Computed values

- VIr3 on BAs(001): r²SCAN with HSE06 band edges (remark: this method failed its lab check) n-type SBH 1.28 eV, p-type SBH 0.48 eV
- single-layer α-In₂Se₃ (tetrahedral In down)/Sn (101): r²SCAN+rVV10 with HSE06 band edges (remark: this method failed a lab check: a barrier's change between two contacts, against spectra) n-type SBH 0.324 eV, p-type SBH 1.213 eV
- film of AuSb₂ on Ge (110): r²SCAN with HSE06 band edges (remark: this method failed its lab check) n-type SBH 0.55 eV, p-type SBH 0.10 eV
- film of NiAs on SiGe (110): r²SCAN with HSE06 band edges (remark: this method failed its lab check) n-type SBH 0.73 eV, p-type SBH 0.31 eV
- film of Ni (111) on BaO-terminated BaTiO₃ (001) (cubic perovskite type): r²SCAN+rVV10 with HSE06 band edges (remark: the interface didn't stay intact) n-type SBH 1.59 eV
- film of Ir₂Si on 3C-SiC (110): r²SCAN with HSE06 band edges (remark: this method failed its lab check) n-type SBH 0.85 eV, p-type SBH 1.37 eV
- film of VPt₂ on Si (110): r²SCAN with HSE06 band edges (remark: this method failed its lab check) n-type SBH 0.64 eV, p-type SBH 0.48 eV
- film of TiIr₃ on 6H-SiC (0001): r²SCAN with HSE06 band edges (remark: this method failed its lab check) n-type SBH 1.56 eV, p-type SBH 1.35 eV
- Pnma CoB(001) on I-42m Cu2HgSiTe4(001): r²SCAN+rVV10 with HSE06 band edges (remark: this method failed a lab check: a barrier's change between two metals on one substrate) n-type SBH 0.37 eV, p-type SBH 0.32 eV
- film of TiPt₃ on GaAs (100): r²SCAN with HSE06 band edges (remark: this method failed its lab check) n-type SBH 0.83 eV, p-type SBH 0.39 eV
- film of HfC (100) [Fm3̄m] on ZnTe (110) [F4̄3m]: r²SCAN+rVV10 with HSE06 band edges (remark: this method failed a lab check: a barrier's change between two metals on one substrate) n-type SBH 1.29 eV, p-type SBH 0.75 eV
- film of VN on Ge (100): r²SCAN with HSE06 band edges (remark: this method failed its lab check) n-type SBH 0.83 eV, p-type SBH -0.18 eV